DFT results

shandite Co₃InSnS₂ was studied in DFT (r2SCAN) (remark: may be too low, without LO-TO splitting), where its highest phonon frequency ω_max equals 427 1/cm.